PBEsol at r2SCAN's lattice predicts that the (N_O + Li_i) complex in wurtzite ZnO (Cs-symmetric defect, net charge 0) has a mean N–Zn distance (defect N to 4 Zn neighbours) of 1.940 Å and a mean Li–O distance (defect Li to 2 O neighbours) of 1.914 Å.